First-principles data

crystal & symmetry & case & method & remark & hole effective mass (harmonic mean over directions) [m_e] \\
\hline
CaTeO4 & I41/a & - & r²SCAN & doubtful & 2.119 \\
Ba$_{2}$Si$_{3}$O$_{8}$ & #4 & (001) in-plane biaxial strain of +0.75% & HSE06 & doubtful & 5.119 \\